Relaxed structures from a DFT study of these cases:
- Si on Ga's site with added H near the interface of Si3N4 on the polar faces of Al0.25Ga0.75N
- Si on Ga's site near the interface of Si3N4 on the polar faces of Al0.25Ga0.75N

They can include metastable forms and reference structures, such as a clean host or a free molecule. Learned potentials proposed many of the starting structures, and made any amorphous part.

A periodic cell (Al20Ga54H22N146Si51, charge +1, net moment 1 μB), relaxed in r2SCAN:
293
Lattice="11.4786 0 0 -0.4415 11.4701 0 -0.3003 -0.2072 23.7841" pbc="T T T"
H 7.215 10.322 0.012
N 10.184 1.209 0.465
N 0.035 6.637 0.534
N 9.167 4.414 0.677
N 6.979 1.986 0.786
N 3.822 2.722 0.829
N 0.739 3.53 0.833
N 6.079 5.033 0.762
N 2.111 8.906 0.837
N 10.547 9.688 0.81
N 4.292 11.083 0.773
N 8.287 7.375 0.907
N 5.229 8.049 0.908
N 1.621 0.426 0.956
N 3.087 5.813 0.955
N 7.445 10.427 0.991
Ga 8.731 2.505 1.23
Al 0.386 1.69 1.343
Ga 10.125 7.858 1.304
Al 9.226 10.978 1.283
Ga 6.52 0.285 1.418
Ga 3.352 0.901 1.422
Ga 5.676 3.197 1.388
Ga 2.566 4.1 1.446
Ga 10.942 4.882 1.391
Ga 7.824 5.576 1.436
Al 4.754 6.274 1.44
Ga 1.777 7.058 1.37
Al 0.824 10.194 1.402
Ga 6.974 8.637 1.533
Ga 3.886 9.336 1.49
N 8.774 2.524 3.249
N 9.198 10.952 3.207
N 0.332 1.772 3.263
N 10.952 4.861 3.309
N 10.085 7.843 3.271
N 0.84 10.084 3.321
N 6.507 0.211 3.369
N 3.479 0.961 3.373
N 5.648 3.327 3.351
N 2.562 4.06 3.398
N 7.814 5.553 3.364
N 4.815 6.332 3.364
N 1.722 7.123 3.379
N 6.936 8.617 3.448
N 3.877 9.323 3.422
Ga 1.666 0.468 3.878
Ga 10.076 1.248 3.927
Ga 6.981 2.019 3.918
Ga 9.191 4.293 3.94
Al 3.033 5.833 3.907
Ga 10.509 9.656 3.872
Ga 3.89 2.759 3.975
Ga 0.789 3.534 3.952
Al 6.076 5.06 3.964
Ga -0.047 6.624 3.983
Ga 8.321 7.346 3.964
Al 5.202 8.079 4
Al 2.118 8.867 3.996
Ga 7.434 10.441 3.954
Ga 4.325 11.147 4.025
N 2.993 5.848 5.838
N 10.474 9.663 5.819
N 1.665 0.496 5.861
N 10.074 1.227 5.897
N 6.971 1.958 5.896
N 3.881 2.749 5.923
N 0.756 3.572 5.911
N 9.244 4.305 5.897
N 6.101 5.041 5.854
N 8.332 7.365 5.917
N 5.177 8.124 5.881
N 2.124 8.883 5.927
N 7.396 10.459 5.921
N -0.046 6.589 5.955
N 4.346 11.127 5.983
Ga 0.746 10.193 6.435
Al 6.52 0.218 6.523
Ga 3.43 0.961 6.541
Ga 0.358 1.773 6.537
Ga 8.739 2.508 6.499
Ga 5.654 3.257 6.522
Ga 2.559 4.053 6.508
Al 10.967 4.827 6.517
Ga 7.865 5.558 6.486
Ga 4.768 6.314 6.509
Al 1.722 7.096 6.492
Ga 10.102 7.904 6.507
Ga 6.959 8.641 6.487
Al 3.887 9.362 6.523
Ga 9.176 10.92 6.515
N 6.508 0.212 8.432
N 8.74 2.498 8.446
N 10.974 4.858 8.416
N 7.842 5.563 8.427
N 1.779 6.999 8.377
N 6.974 8.607 8.435
N 4.032 9.285 8.403
N 0.352 10.464 8.399
N 3.37 0.955 8.512
N 0.362 1.795 8.512
N 5.62 3.267 8.486
N 2.609 3.96 8.472
N 4.847 6.287 8.473
N 10.146 8.085 8.508
N 9.181 10.854 8.531
H 1.133 9.787 8.755
Ga 9.202 4.314 9.025
Al 6.12 5.01 9.049
Ga -0.001 6.649 9.039
Ga 8.326 7.362 9.012
Al 5.284 8.044 9.036
Ga 10.069 1.254 9.101
Ga 6.966 1.989 9.091
Al 3.89 2.717 9.094
Ga 0.823 3.573 9.132
Ga 3.062 5.73 9.095
Si 10.402 9.743 9.139
Ga 7.358 10.394 9.089
Ga 4.278 11.104 9.073
Al 1.629 0.555 9.15
Ga 2.397 8.636 9.218
N 9.201 4.305 10.944
N 6.139 4.977 10.944
N 8.354 7.363 10.912
N 5.233 8.061 10.923
N 10.059 1.288 11.04
N 3.901 2.728 10.993
N 2.986 5.797 11.039
N 0.007 6.636 10.951
N 10.524 9.728 10.957
N 7.406 10.398 11.043
N 4.255 11.025 11.01
N 1.658 0.428 11.057
N 7.039 1.968 11.059
N 0.817 3.486 11.133
N 2.258 8.724 11.169
Ga 10.968 4.859 11.532
Ga 6.448 0.168 11.597
Al 8.779 2.579 11.577
Ga 5.664 3.208 11.633
Ga 7.866 5.606 11.586
Ga 4.798 6.248 11.568
Ga 10.11 7.882 11.564
Ga 6.996 8.576 11.571
Ga 3.457 0.94 11.71
Al 0.341 1.698 11.656
Al 1.699 7.008 11.721
Al 3.983 9.251 11.669
Ga 9.096 11.032 11.722
Ga 2.614 4.021 11.792
Ga 0.995 10.083 11.804
H 0.225 1.48 13.226
H 3.605 1.075 13.277
N 6.094 0.018 13.427
N 8.949 2.947 13.378
N 10.796 5.209 13.45
N 8.096 5.784 13.493
N 5.025 6.101 13.459
N 10.013 7.85 13.459
N 6.991 8.284 13.45
N 1.409 7.122 13.57
N 4.085 8.693 13.587
N 5.581 3.128 13.73
N 2.962 4.271 13.656
N 9.034 -0.018 13.774
N 1.556 9.812 13.783
H 6.557 3.384 13.931
H -0.009 4.547 13.877
Si 9.155 4.568 13.937
Si 8.415 7.432 13.999
H 4.287 9.616 14.008
Si -0.208 6.849 14.115
Si 5.508 7.607 14.059
Si 4.562 4.65 14.22
H 0.452 2.65 14.292
Si 2.39 8.334 14.318
H 9.334 10.962 14.334
Si 5.64 1.348 14.477
Si 6.968 11.172 14.476
Si 8.859 1.719 14.556
N 0.556 3.394 14.992
N 7.29 1.375 15.146
Si 2.179 3.899 15.121
Si 0.895 10.599 15.087
N 1.536 0.8 15.361
N 10.672 10.647 15.517
N 9.205 4.315 15.601
N 3.376 2.739 15.706
N 8.481 7.87 15.702
N 4.673 0.47 15.77
N 10.111 1.833 15.754
N 5.705 7.646 15.765
N 6.595 10.174 15.783
N 4.714 4.836 15.946
N -0.385 6.796 15.861
Si 10.624 3.456 16.025
N 2.816 8.044 16.003
Si -0.089 0.804 16.129
Si 3.028 1.177 16.138
H 9.043 5.105 16.212
N 1.953 5.256 16.241
Si 7.048 8.589 16.299
N 1.287 10.014 16.727
Si 4.541 3.347 16.843
Si 9.81 7.587 16.75
Si 4.38 7.928 16.751
Si 5.278 10.864 16.782
H 6.443 2.083 16.941
Si 0.503 5.754 17
Si 3.444 5.396 17.054
Si -0.362 10.195 17.14
Si 2.511 9.166 17.447
N 4.249 9.577 17.38
N 11.079 4.211 17.463
N 5.703 2.373 17.585
H 6.812 6.045 17.691
N 2.593 1.352 17.784
N 10.304 8.918 17.789
N -0.139 0.312 17.851
N 9.399 6.433 17.936
N 6.856 0.123 18.031
N 4.056 6.703 17.952
N 7.093 8.769 18.008
N 3.491 4.006 18.052
H 2.039 0.614 18.192
N 0.607 6.749 18.435
H 8.747 2.139 18.499
Si 7.929 5.991 18.648
Si 7.377 10.363 18.737
Si 2.669 2.732 18.79
Si 10.064 3.887 18.904
Si 5.917 1.278 19.014
N 9.649 2.206 18.965
N 8.357 4.428 19.196
Si 10.569 6.513 19.221
N 2.106 8.854 19.182
Si 10.366 0.685 19.267
N 8.982 10.673 19.355
Si 10.113 9.298 19.493
Si 6.504 8.126 19.572
Si 4.275 6.28 19.676
N 4.979 -0.062 19.81
N 1.297 3.029 19.82
Si 1.606 7.271 19.788
N 10.932 4.979 19.928
N 3.813 2.303 19.974
N 5.425 4.905 20.017
N 2.565 5.863 20.126
N 7.5 6.862 20.101
N 4.895 7.927 20.123
N 6.401 2.478 20.234
N 9.901 7.772 20.166
N 6.641 9.756 20.173
Si 7.11 4.048 20.293
N 2.14 0.322 20.361
Si 1.717 10.067 20.431
Si 1.127 4.657 20.465
N -0.027 9.891 20.451
Si 3.773 0.743 20.648
Si 4.893 3.373 20.609
Si 4.782 9.738 20.656
Si 1.124 1.599 20.905
N 10.984 0.94 20.991
H -0.389 10.703 20.968
Si 8.697 7.377 21.319
N 0.706 7.373 21.41
H 0.165 8.237 21.369
N 3.137 9.879 21.527
Si 7.262 10.096 21.771
N 8.363 0.287 22.005
N 7.343 4.328 22.034
N 0.775 4.833 22.181
N 9.547 6.034 22.213
N 8.21 8.75 22.176
H 7.555 0.836 22.323
N 4.067 0.946 22.329
N 4.501 3.653 22.264
N 5.53 10.149 22.262
Si 9.8 1.264 22.359
N 1.66 2.297 22.395
N 10.101 3.043 22.371
H 5.466 6.151 22.391
Si -0.163 6.246 22.492
Si 8.953 4.412 22.683
Si 5.758 4.759 22.789
Si 4.045 10.83 22.805
Si 3.416 2.418 22.89
Si 0.364 3.355 22.89
H 1.888 8.676 23.599
H 10.198 9.457 23.569
H 7.923 7.328 23.68
H 4.957 7.904 23.671

A periodic cell (Al20Ga54H22N146Si51, charge +2), relaxed in r2SCAN:
293
Lattice="11.4786 0 0 -0.4415 11.4701 0 -0.3003 -0.2072 23.7841" pbc="T T T"
H 7.334 10.339 0.034
N 10.187 1.206 0.491
N 0.036 6.631 0.538
N 9.169 4.415 0.678
N 6.976 1.992 0.773
N 3.822 2.717 0.834
N 0.743 3.529 0.834
N 6.08 5.032 0.767
N 2.12 8.894 0.827
N 10.548 9.687 0.839
N 4.291 11.079 0.773
N 1.632 0.419 0.94
N 8.292 7.364 0.902
N 5.226 8.042 0.896
N 3.089 5.808 0.962
N 7.468 10.431 1.033
Ga 8.729 2.512 1.199
Al 0.409 1.69 1.325
Ga 10.128 7.843 1.292
Al 9.246 10.984 1.325
Ga 6.511 0.289 1.379
Ga 3.355 0.899 1.424
Ga 5.673 3.198 1.383
Ga 2.569 4.096 1.447
Ga 10.945 4.875 1.391
Ga 7.823 5.569 1.436
Al 4.755 6.269 1.44
Ga 1.779 7.05 1.366
Al 0.844 10.189 1.38
Ga 6.971 8.619 1.499
Ga 3.891 9.332 1.484
N 8.762 2.543 3.224
N 6.488 0.224 3.34
N 0.375 1.769 3.251
N 10.957 4.846 3.314
N 10.09 7.82 3.268
N 0.872 10.077 3.303
N 9.214 10.943 3.303
N 3.474 0.958 3.383
N 5.649 3.325 3.353
N 2.571 4.058 3.403
N 7.814 5.555 3.369
N 4.814 6.327 3.37
N 1.722 7.116 3.381
N 6.927 8.59 3.422
N 3.888 9.32 3.421
Ga 10.105 1.338 3.848
Ga 10.587 9.593 3.837
Ga 1.677 0.446 3.903
Ga 6.98 2.022 3.908
Ga 9.19 4.303 3.941
Al 3.034 5.828 3.91
Ga 7.352 10.411 3.863
Ga 3.893 2.756 3.98
Ga 0.808 3.533 3.958
Al 6.076 5.057 3.967
Ga -0.04 6.602 3.988
Ga 8.323 7.341 3.965
Al 5.197 8.068 4.003
Al 2.135 8.853 3.992
Ga 4.319 11.147 4.023
N 10.102 1.283 5.839
N 2.989 5.845 5.846
N 10.534 9.642 5.835
Ga 9.178 10.951 5.85
N 1.675 0.447 5.903
N 6.984 1.953 5.891
N 3.886 2.744 5.93
N 0.767 3.549 5.92
N 9.244 4.302 5.901
N 6.103 5.042 5.858
N 8.34 7.371 5.923
N 5.182 8.13 5.891
N 2.139 8.863 5.912
N 7.377 10.446 5.865
N -0.052 6.576 5.961
N 4.362 11.128 5.984
Al 6.535 0.221 6.524
Ga 8.74 2.51 6.506
Ga 5.661 3.256 6.527
Ga 2.567 4.051 6.52
Al 10.973 4.804 6.521
Ga 7.867 5.556 6.492
Ga 4.765 6.313 6.512
Al 1.717 7.092 6.491
Ga 10.104 7.887 6.54
Ga 6.963 8.631 6.494
Al 3.882 9.367 6.52
Ga 0.807 10.145 6.545
Ga 3.447 0.96 6.56
Ga 0.392 1.749 6.553
H 9.429 10.659 7.766
N 6.564 0.193 8.432
N 10.987 4.802 8.418
N 7.844 5.56 8.432
N 1.729 7.086 8.382
N 6.944 8.622 8.44
N 3.899 9.324 8.413
N 3.4 0.966 8.527
N 0.414 1.693 8.523
N 8.772 2.465 8.451
N 5.636 3.266 8.488
N 2.611 3.992 8.482
N 4.83 6.304 8.471
N 10.153 8.051 8.544
N 0.691 10.135 8.592
N 9.338 10.781 8.769
Ga 9.203 4.301 9.037
Ga -0.016 6.592 9.044
Ga 8.307 7.364 9.033
Al 5.208 8.075 9.031
Ga 6.982 1.987 9.104
Al 3.896 2.737 9.107
Ga 0.848 3.52 9.145
Al 6.11 5.021 9.054
Ga 3.031 5.795 9.097
Ga 2.157 8.823 9.135
Ga 7.381 10.368 9.143
Ga 4.307 11.122 9.077
Al 1.695 0.443 9.191
Ga 10.119 1.267 9.159
Si 10.616 9.62 9.283
N 6.131 4.984 10.944
N 8.341 7.364 10.925
N 5.214 8.074 10.911
N 3.903 2.743 11.002
N 9.197 4.296 10.952
N 2.97 5.823 11.037
N -0.009 6.615 10.952
N 4.264 11.036 11.009
N 1.672 0.426 11.095
N 10.071 1.278 11.079
N 7.043 1.967 11.066
N 0.82 3.473 11.137
N 2.191 8.785 11.083
N 10.577 9.695 11.065
N 7.421 10.394 11.072
Ga 10.97 4.841 11.548
Ga 6.453 0.167 11.617
Al 8.781 2.573 11.6
Ga 5.666 3.214 11.646
Ga 7.856 5.599 11.597
Ga 4.787 6.256 11.567
Ga 10.098 7.846 11.605
Ga 6.975 8.571 11.586
Al 3.941 9.253 11.624
Ga 3.469 0.955 11.727
Al 0.359 1.692 11.688
Al 1.68 7.045 11.693
Ga 2.612 4.04 11.798
Ga 9.107 11.022 11.782
Ga 0.987 10.098 11.887
H 3.633 1.085 13.291
H 0.231 1.467 13.253
N 6.095 0.017 13.439
N 8.949 2.944 13.393
N 10.795 5.202 13.46
N 8.085 5.773 13.499
N 5.015 6.102 13.456
N 1.396 7.145 13.55
N 9.998 7.834 13.485
N 6.979 8.277 13.457
N 4.06 8.689 13.557
N 5.583 3.132 13.734
N 2.958 4.273 13.66
N 9.038 -0.024 13.795
N 1.561 9.822 13.805
H 6.556 3.39 13.944
H -0.014 4.539 13.893
Si 9.151 4.566 13.951
Si 8.399 7.419 14.016
H 4.263 9.62 13.962
Si -0.211 6.844 14.126
Si 5.489 7.61 14.057
Si 4.559 4.652 14.224
H 0.45 2.645 14.308
Si 2.385 8.334 14.325
H 9.337 10.961 14.368
Si 5.636 1.349 14.487
Si 6.967 11.172 14.493
Si 8.857 1.721 14.576
N 0.553 3.395 15.002
Si 2.176 3.899 15.128
Si 0.894 10.605 15.108
N 7.288 1.375 15.157
N 1.534 0.805 15.374
N 10.67 10.65 15.527
N 9.203 4.315 15.614
N 3.377 2.74 15.709
N 8.469 7.859 15.714
N 4.67 0.471 15.778
N 10.11 1.835 15.769
N 5.69 7.652 15.762
N 6.592 10.172 15.793
N -0.385 6.794 15.869
Si 10.623 3.458 16.038
N 4.712 4.839 15.95
N 2.809 8.046 16.005
Si -0.09 0.807 16.144
Si 3.029 1.18 16.147
H 9.036 5.102 16.228
N 1.951 5.258 16.245
Si 7.038 8.585 16.306
N 1.281 10.014 16.74
Si 4.542 3.349 16.85
Si 9.805 7.584 16.757
Si 4.371 7.928 16.756
Si 5.272 10.863 16.79
H 6.444 2.085 16.95
Si 0.502 5.753 17.01
Si 3.442 5.397 17.059
Si -0.369 10.194 17.15
N 4.242 9.576 17.386
N 11.079 4.211 17.475
Si 2.506 9.167 17.457
N 5.702 2.374 17.593
H 6.807 6.045 17.699
N 2.595 1.353 17.792
N 10.296 8.916 17.796
N -0.141 0.311 17.862
N 9.396 6.431 17.944
N 6.852 0.12 18.037
N 4.051 6.704 17.957
N 7.083 8.765 18.015
N 3.49 4.007 18.058
H 2.041 0.614 18.199
N 0.604 6.749 18.444
H 8.741 2.14 18.512
Si 7.925 5.991 18.655
Si 7.371 10.359 18.742
Si 2.667 2.734 18.795
Si 10.061 3.886 18.914
Si 5.916 1.276 19.019
N 9.644 2.205 18.976
N 8.354 4.427 19.203
Si 10.565 6.512 19.229
N 2.103 8.853 19.19
Si 10.359 0.683 19.273
N 8.977 10.671 19.363
Si 10.109 9.297 19.5
Si 6.497 8.123 19.578
Si 4.27 6.278 19.681
N 4.976 -0.064 19.817
N 1.292 3.028 19.825
Si 1.604 7.271 19.795
N 10.928 4.98 19.939
N 3.805 2.306 19.985
N 5.422 4.905 20.026
N 2.561 5.861 20.132
N 7.496 6.862 20.109
N 4.889 7.924 20.13
N 6.397 2.476 20.242
N 9.897 7.772 20.174
N 6.636 9.752 20.179
Si 7.106 4.046 20.296
N 2.137 0.32 20.366
Si 1.712 10.065 20.436
Si 1.126 4.657 20.467
N -0.032 9.889 20.458
Si 4.89 3.372 20.615
Si 3.769 0.744 20.651
Si 4.777 9.734 20.66
Si 1.123 1.597 20.907
N 10.982 0.938 20.998
H -0.393 10.7 20.975
Si 8.691 7.379 21.324
N 0.704 7.374 21.419
H 0.162 8.239 21.376
N 3.131 9.874 21.534
Si 7.253 10.092 21.775
N 8.361 0.283 22.019
N 7.342 4.327 22.039
N 0.775 4.832 22.185
N 9.544 6.035 22.221
N 8.206 8.75 22.192
H 7.549 0.843 22.304
N 4.064 0.943 22.334
N 4.5 3.652 22.273
N 5.526 10.146 22.272
Si 9.8 1.26 22.354
N 1.658 2.295 22.4
N 10.099 3.037 22.383
H 5.464 6.152 22.399
Si -0.164 6.244 22.489
Si 8.952 4.413 22.681
Si 5.757 4.759 22.789
Si 4.038 10.825 22.801
Si 3.414 2.416 22.891
Si 0.364 3.355 22.89
H 1.903 8.657 23.59
H 10.172 9.472 23.597
H 7.935 7.306 23.673
H 4.941 7.89 23.658

A periodic cell (Al20Ga54H22N146Si51, charge +2), relaxed in r2SCAN:
293
Lattice="11.4786 0 0 -0.4415 11.4701 0 -0.3003 -0.2072 23.7841" pbc="T T T"
H 7.223 10.305 0.013
N 10.198 1.205 0.464
N 0.043 6.63 0.528
N 9.175 4.41 0.681
N 6.991 1.984 0.793
N 3.835 2.721 0.825
N 0.748 3.531 0.833
N 6.092 5.028 0.764
N 4.311 11.083 0.765
N 3.11 5.798 0.945
N 8.296 7.367 0.906
N 5.254 8.037 0.898
N 2.12 8.905 0.877
N 10.573 9.685 0.852
N 7.458 10.419 0.991
N 1.636 0.42 1.101
Ga 8.742 2.505 1.229
Al 0.38 1.707 1.344
Ga 1.79 7.029 1.339
Ga 10.131 7.839 1.284
Al 9.232 10.981 1.27
Ga 6.54 0.281 1.416
Ga 3.402 0.908 1.411
Ga 5.69 3.197 1.387
Ga 2.577 4.091 1.446
Ga 10.948 4.877 1.392
Ga 7.833 5.569 1.438
Al 4.771 6.266 1.439
Ga 6.993 8.631 1.538
Ga 3.927 9.332 1.46
Al 0.839 10.177 1.466
N 9.201 10.959 3.201
N 0.315 1.803 3.262
N 8.784 2.519 3.255
N 10.957 4.859 3.313
N 1.732 7.078 3.346
N 10.089 7.819 3.259
N 6.529 0.208 3.373
N 3.534 0.972 3.364
N 5.665 3.328 3.355
N 2.574 4.045 3.402
N 7.824 5.548 3.37
N 4.827 6.329 3.37
N 3.929 9.319 3.391
N 6.961 8.614 3.457
N 0.857 10.066 3.452
Ga 1.704 0.561 3.76
Ga 10.434 9.621 3.831
Ga 10.079 1.25 3.941
Ga 6.994 2.02 3.923
Ga 9.198 4.286 3.947
Al 3.049 5.811 3.909
Al 2.215 8.778 3.911
Ga 3.918 2.767 3.988
Ga 0.796 3.548 3.967
Al 6.09 5.057 3.97
Ga -0.039 6.612 3.982
Ga 8.329 7.329 3.977
Al 5.232 8.072 4.006
Ga 7.443 10.44 3.967
Ga 4.352 11.144 4.026
Ga 0.85 10.156 5.742
N 1.704 0.515 5.816
N 2.994 5.843 5.844
N 2.196 8.823 5.833
N 10.5 9.645 5.815
N 10.097 1.213 5.91
N 6.987 1.957 5.902
N 3.894 2.749 5.935
N 0.768 3.553 5.927
N 9.252 4.297 5.904
N 6.108 5.046 5.86
N 8.352 7.367 5.932
N 5.191 8.133 5.892
N 7.437 10.458 5.938
N -0.04 6.579 5.953
N 4.368 11.127 5.984
Al 6.549 0.217 6.531
Ga 0.381 1.747 6.55
Ga 8.756 2.498 6.513
Ga 5.67 3.259 6.534
Ga 2.568 4.05 6.522
Al 10.974 4.809 6.524
Ga 7.874 5.554 6.496
Ga 4.772 6.317 6.513
Al 1.72 7.088 6.484
Ga 10.121 7.893 6.539
Ga 6.974 8.643 6.501
Al 3.898 9.37 6.519
Ga 9.223 10.911 6.545
Ga 3.455 0.961 6.556
H 0.613 10.152 7.782
N 6.545 0.205 8.437
N 10.98 4.822 8.421
N 7.836 5.562 8.433
N 1.718 7.107 8.375
N 6.931 8.627 8.446
N 3.881 9.332 8.412
N 3.388 0.975 8.527
N 0.414 1.703 8.527
N 8.766 2.475 8.458
N 5.628 3.277 8.492
N 2.603 4.003 8.485
N 4.821 6.314 8.473
N 10.134 8.066 8.54
N 9.311 10.812 8.558
N 0.665 10.157 8.798
Ga 9.196 4.305 9.037
Ga -0.032 6.617 9.047
Ga 8.288 7.366 9.026
Al 5.204 8.086 9.034
Ga 10.101 1.234 9.133
Ga 6.977 1.996 9.103
Al 3.891 2.75 9.108
Ga 0.835 3.534 9.143
Al 6.103 5.03 9.055
Ga 3.023 5.804 9.095
Ga 7.41 10.391 9.102
Ga 4.301 11.132 9.08
Al 1.698 0.508 9.246
Ga 2.17 8.808 9.172
Si 10.47 9.671 9.266
N 6.119 4.996 10.944
N 8.327 7.371 10.92
N 5.197 8.087 10.914
N 3.892 2.753 11.003
N 9.188 4.31 10.952
N 2.957 5.837 11.035
N -0.02 6.638 10.954
N 7.409 10.407 11.046
N 4.246 11.048 11.013
N 1.665 0.455 11.138
N 10.059 1.287 11.064
N 7.032 1.978 11.065
N 0.808 3.489 11.138
N 2.179 8.796 11.104
N 10.505 9.725 11.053
Ga 10.957 4.859 11.544
Ga 6.446 0.173 11.603
Al 8.773 2.583 11.59
Ga 5.659 3.226 11.645
Ga 7.846 5.61 11.595
Ga 4.776 6.268 11.566
Ga 10.078 7.865 11.6
Ga 6.966 8.588 11.573
Al 3.933 9.268 11.639
Ga 3.471 0.972 11.747
Al 0.331 1.716 11.698
Al 1.668 7.053 11.702
Ga 2.6 4.052 11.796
Ga 9.082 11.039 11.775
Ga 0.964 10.114 11.89
H 3.676 1.111 13.311
H 0.186 1.5 13.263
N 6.09 0.016 13.428
N 8.94 2.952 13.387
N 6.973 8.288 13.449
N 10.787 5.211 13.457
N 8.078 5.782 13.498
N 5.005 6.113 13.455
N 9.993 7.844 13.481
N 1.39 7.149 13.555
N 4.053 8.7 13.564
N 5.577 3.141 13.728
N 2.952 4.279 13.657
N 9.029 -0.015 13.79
N 1.55 9.827 13.804
H 6.55 3.396 13.941
H -0.021 4.548 13.889
Si 9.143 4.573 13.947
Si 8.393 7.429 14.01
H 4.257 9.628 13.974
Si -0.219 6.851 14.123
Si 5.485 7.619 14.055
Si 4.554 4.659 14.22
H 0.44 2.656 14.302
Si 2.378 8.34 14.327
H 9.329 10.969 14.357
Si 5.619 1.349 14.47
Si 6.959 11.179 14.486
Si 8.845 1.729 14.57
N 0.547 3.403 15
N 7.274 1.381 15.146
Si 2.171 3.904 15.125
Si 0.887 10.612 15.108
N 1.526 0.812 15.369
N 10.663 10.656 15.526
N 9.196 4.323 15.61
N 3.372 2.745 15.706
N 8.465 7.867 15.71
N 4.662 0.471 15.771
N 10.099 1.842 15.765
N 5.687 7.657 15.759
N 6.587 10.177 15.788
N 4.71 4.842 15.946
N -0.389 6.801 15.866
Si 10.615 3.464 16.034
N 2.804 8.052 16.006
Si -0.099 0.814 16.139
Si 3.023 1.184 16.143
H 9.031 5.111 16.223
N 1.95 5.263 16.243
Si 7.035 8.591 16.301
N 1.278 10.022 16.739
Si 4.54 3.351 16.844
Si 9.801 7.591 16.754
Si 4.369 7.934 16.754
Si 5.269 10.868 16.784
H 6.437 2.083 16.939
Si 0.499 5.758 17.006
Si 3.441 5.4 17.056
Si -0.373 10.201 17.149
N 4.24 9.582 17.384
N 11.076 4.216 17.471
Si 2.504 9.174 17.454
N 5.699 2.374 17.585
H 6.807 6.049 17.697
N 2.592 1.356 17.789
N 10.296 8.921 17.794
N -0.145 0.319 17.858
N 9.395 6.437 17.941
N 6.854 0.124 18.032
N 4.051 6.708 17.953
N 7.084 8.769 18.01
N 3.49 4.01 18.055
H 2.033 0.619 18.194
N 0.604 6.754 18.439
H 8.743 2.146 18.507
Si 7.926 5.995 18.652
Si 7.374 10.363 18.736
Si 2.668 2.737 18.792
Si 10.062 3.891 18.911
Si 5.92 1.28 19.012
N 9.643 2.21 18.977
N 8.356 4.432 19.2
Si 10.566 6.516 19.223
N 2.105 8.856 19.188
Si 10.359 0.688 19.27
N 8.979 10.675 19.362
Si 10.111 9.3 19.499
Si 6.502 8.127 19.573
Si 4.273 6.283 19.676
N 4.981 -0.06 19.813
N 1.296 3.03 19.826
Si 1.606 7.273 19.79
N 10.931 4.984 19.935
N 3.806 2.309 19.983
N 5.426 4.91 20.021
N 2.563 5.864 20.127
N 7.499 6.866 20.107
N 4.893 7.929 20.126
N 6.399 2.481 20.235
N 9.902 7.774 20.172
N 6.643 9.756 20.175
Si 7.11 4.049 20.293
N 2.14 0.322 20.364
Si 1.716 10.067 20.434
Si 1.13 4.66 20.463
N -0.029 9.891 20.458
Si 3.772 0.747 20.646
Si 4.893 3.377 20.607
Si 4.784 9.736 20.654
Si 1.124 1.599 20.904
N 10.984 0.941 20.994
H -0.389 10.707 20.969
Si 8.695 7.381 21.322
N 0.707 7.375 21.416
H 0.163 8.238 21.372
N 3.138 9.88 21.532
Si 7.267 10.098 21.769
N 8.365 0.291 22.008
N 7.346 4.326 22.037
N 0.782 4.831 22.181
N 9.546 6.035 22.219
N 8.215 8.753 22.187
H 7.554 0.843 22.309
N 4.067 0.946 22.331
Si 9.802 1.268 22.348
N 4.505 3.656 22.266
N 5.536 10.149 22.264
N 1.656 2.283 22.407
N 10.104 3.044 22.376
H 5.47 6.153 22.398
Si -0.163 6.242 22.48
Si 8.955 4.412 22.682
Si 5.763 4.759 22.787
Si 4.055 10.832 22.794
Si 3.422 2.422 22.884
Si 0.366 3.355 22.887
H 1.861 8.709 23.635
H 10.273 9.47 23.608
H 7.922 7.32 23.679
H 4.999 7.881 23.661
